{"compound": "a free-standing (101) film of 6 cation layers cut from rutile (P42/mnm) TiO2", "system": "2×1 cell, with 1 × (O replaced by 2 Cl) on each face per 50 Å² cell", "method": "LDA on r2SCAN+rVV10 geometries", "remark": "not checked against measurements; these methods wrongly put other TiO2 phases below rutile", "E_rel (ref. bulk P42/mnm rutile + free HCl + free H₂O, T = 0 K) [meV per cation]": 221.2}